Simulation summary

According to MACE-MPA-0 (machine-learned potential), Al5Ni2 in R-3m has a frequency of the lowest Γ-point optical mode (negative values denote imaginary frequencies) of 55.78 cm^-1.

According to vdW-DF-cx, Bi2K in Fd-3m (remark: doubtful: the k-mesh, or the interpolation on it, may be too coarse) has a ΔEf of -0.42 eV/atom.

At the MACE-MPA-0+D3(BJ) (machine-learned potential) level, C-type lutetium pyrosilicate shows a ΔEf of -3.52 eV/atom.

According to DFT-PBE, a (11-20) slab of C2GeSi2Sn in P3m1 (5.2 Å thick layer) (remark: doubtful: it includes the strain energy of another functional's geometry) has a surface formation energy of 0.86 J m⁻².